DFT results

Calculations on a surface Hf atom (bonded to 6 O, and to F of the adsorbate; 1.2 Å below the adsorbate-free surface's top heavy atom) beside intact adsorbed SF6 on bare monoclinic HfO2(-111) (coverage 0.76 per nm²) with r²SCAN on r²SCAN+rVV10 geometries yield a Hf Bader charge (ground state) of 2.63 e and a Bader atomic charge q(Hf) in the core-hole final state, hole charge counted of 2.77 e. With r²SCAN on r²SCAN+rVV10 geometries, we obtain for a Hf atom (in C13H17Hf; bonded to 11 C, and to O of the surface) of the adsorbed product of the step O-H* + Hf(MeCp)2Me(OMe) → O-Hf(MeCp)2Me* + MeOH on OH-terminated α-cristobalite SiO2(101) bearing 4.9 single Si–OH groups per square nanometer (surface coverage 0.61 nm⁻²) (remark: the product may have lower forms) a Hf Bader charge (ground state) of 2.22 e, a Bader atomic charge q(Hf) in the core-hole final state, hole charge counted of 2.13 e and a Bader electron gain ΔN of the adsorbate in response to core ionization (overestimates the transferred charge) of 0.17.